Computed values

Mo2O9Zn3 [P21/m, No. 11], S(i) center
functional: the study of a defect (r²SCAN, against HSE06's band edges)
ΔHf of the defect at EF = E_VBM + Eg/2 in its most favorable growth limit: 2.67 eV
interstitial E_f at EF = Eg/2 (elemental chemical potential): 2.12 eV

GaN4PZn2 [I-4, No. 82], Li(Zn) center
functional: the study of a defect (r²SCAN, against HSE06's band edges, with one trapped carrier's self-interaction removed)
ΔHf of the defect at EF = E_VBM + Eg/2 in its most favorable growth limit: 0.81 eV